{"compound": "SrNiZnAl2", "space_group": "I4mm, No. 107", "method": "r²SCAN", "remark": "without LO-TO splitting", "highest zone-center phonon frequency [cm-1]": 289}
{"compound": "Ag2CdSiS4", "space_group": "Pmn21, No. 31", "system": "+2.4% biaxial strain in the (010) plane", "method": "GGA-PBEsol", "remark": "without LO-TO splitting", "highest zone-center phonon frequency [cm-1]": 504}
{"compound": "YSc2Al2N5", "space_group": "I4/mmm, No. 139", "method": "SevenNet-0 (machine-learned potential)", "remark": "without LO-TO splitting", "highest zone-center phonon frequency [cm-1]": 738}
{"compound": "HfZr2C3", "space_group": "P3m1, No. 156", "system": "+1.6% biaxial strain in the (0001) plane, other dimensions held", "method": "GGA-PBEsol", "remark": "without LO-TO splitting", "highest zone-center phonon frequency [cm-1]": 640}
{"compound": "ScAgZn2", "space_group": "F-43m, No. 216", "method": "MACE-MPA-0 (machine-learned potential)", "remark": "without LO-TO splitting", "highest zone-center phonon frequency [cm-1]": 195}
{"compound": "TlTeS", "space_group": "P1, No. 1", "method": "rev-vdW-DF2", "remark": "without LO-TO splitting", "highest zone-center phonon frequency [cm-1]": 286}
{"compound": "Be4Te3Se", "space_group": "Amm2, No. 38", "system": "+2% biaxial strain in the (010) plane", "method": "PET-MAD-S 1.6+D3(BJ) (machine-learned potential)", "remark": "without LO-TO splitting", "highest zone-center phonon frequency [cm-1]": 510}
{"compound": "InB4P5", "space_group": "R3m, No. 160", "method": "PET-OMat-S (machine-learned potential)", "remark": "without LO-TO splitting", "highest zone-center phonon frequency [cm-1]": 781}
{"compound": "LaRuRhAs2", "space_group": "I-4m2, No. 119", "method": "GGA-PBEsol", "remark": "without LO-TO splitting", "highest zone-center phonon frequency [cm-1]": 270}
{"compound": "Sn4SSe3", "space_group": "R-3m, No. 166", "system": "-2.4% uniaxial strain along [1-100]", "method": "GGA-PBEsol", "remark": "without LO-TO splitting", "highest zone-center phonon frequency [cm-1]": 203}
{"compound": "BaCaF2", "space_group": "R-3m, No. 166", "system": "+1.6% uniaxial strain along [11-20]", "method": "GGA-PBEsol", "remark": "without LO-TO splitting", "highest zone-center phonon frequency [cm-1]": 311}
{"compound": "ZrHf2CuN", "space_group": "P4/mmm", "method": "DFT-LDA", "remark": "without LO-TO splitting", "highest zone-center phonon frequency [cm-1]": 671}
{"compound": "corundum-type V2O3", "space_group": "R-3c", "system": "-3.6% biaxial strain in the (10-10) plane, other dimensions held", "method": "r²SCAN", "remark": "without LO-TO splitting", "highest zone-center phonon frequency [cm-1]": 656}
{"compound": "ScNaTe2", "space_group": "R3m, No. 160", "method": "SevenNet-0 (machine-learned potential)", "remark": "without LO-TO splitting", "highest zone-center phonon frequency [cm-1]": 202}
{"compound": "Ti3AlB", "space_group": "Pm-3m, No. 221", "method": "DFT-LDA", "remark": "without LO-TO splitting", "highest zone-center phonon frequency [cm-1]": 733}
{"compound": "Rb2ThPbSeS3", "space_group": "Pm", "system": "on the lattice of K2ThPbSeS3", "method": "GGA-PBEsol", "remark": "without LO-TO splitting", "highest zone-center phonon frequency [cm-1]": 280}
{"compound": "LiTaIrAl", "space_group": "F-43m", "method": "r²SCAN", "remark": "without LO-TO splitting", "highest zone-center phonon frequency [cm-1]": 457}
{"compound": "NaBrCl2", "space_group": "R-3m", "method": "vdW-DF-cx", "remark": "without LO-TO splitting", "highest zone-center phonon frequency [cm-1]": 266}
{"compound": "ScCuPb", "space_group": "F-43m, No. 216", "system": "on the lattice of ScAuPb", "method": "r²SCAN", "remark": "without LO-TO splitting", "highest zone-center phonon frequency [cm-1]": 162}
{"compound": "ZnCdTe2", "space_group": "Pmc21", "method": "r²SCAN", "remark": "without LO-TO splitting", "highest zone-center phonon frequency [cm-1]": 176}
{"compound": "Hf2Mo", "space_group": "P-3m1, No. 164", "method": "BEEF-vdW", "remark": "without LO-TO splitting", "highest zone-center phonon frequency [cm-1]": 167}
{"compound": "Rh2Zr3Cd", "space_group": "Fmmm, No. 69", "method": "r²SCAN", "remark": "without LO-TO splitting", "highest zone-center phonon frequency [cm-1]": 228}
{"compound": "Ga3Al5As4Sb4", "space_group": "R3m", "method": "r²SCAN", "remark": "without LO-TO splitting", "highest zone-center phonon frequency [cm-1]": 374}
{"compound": "SnGe2Si5", "space_group": "Pmm2", "method": "MACE-MPA-0 (machine-learned potential)", "remark": "without LO-TO splitting", "highest zone-center phonon frequency [cm-1]": 395}
{"compound": "Al7As2Sb5", "space_group": "R3m, No. 160", "system": "-1% uniaxial strain along [11-20]", "method": "r²SCAN", "remark": "without LO-TO splitting", "highest zone-center phonon frequency [cm-1]": 367}
{"compound": "Rb2Cs2HgP2", "space_group": "R-3m", "method": "PET-MAD-S 1.6+D3(BJ) (machine-learned potential)", "remark": "without LO-TO splitting", "highest zone-center phonon frequency [cm-1]": 330}
{"compound": "Y3C2", "space_group": "R-3m, No. 166", "method": "r2SCAN+D3(BJ)", "remark": "without LO-TO splitting", "highest zone-center phonon frequency [cm-1]": 550}
{"compound": "TiCu3", "space_group": "Pmmn", "system": "-1% uniaxial strain along [010]", "method": "EAM (force field)", "remark": "without LO-TO splitting", "highest zone-center phonon frequency [cm-1]": 284}
{"compound": "Cu2ZnSiSe2Te2", "space_group": "Fmm2, No. 42", "method": "r²SCAN", "remark": "without LO-TO splitting", "highest zone-center phonon frequency [cm-1]": 371}
{"compound": "BeLiAgGeS4", "space_group": "I-4", "method": "GGA-PBEsol", "remark": "without LO-TO splitting", "highest zone-center phonon frequency [cm-1]": 565}
{"compound": "Cd2SiO4", "space_group": "I-42d, No. 122", "system": "on the lattice of Zn2SiO4", "method": "MACE-MPA-0 (machine-learned potential)", "remark": "without LO-TO splitting", "highest zone-center phonon frequency [cm-1]": 972}
{"compound": "MgTiAgIn", "space_group": "P4mm, No. 99", "method": "GGA-PBEsol", "remark": "without LO-TO splitting", "highest zone-center phonon frequency [cm-1]": 221}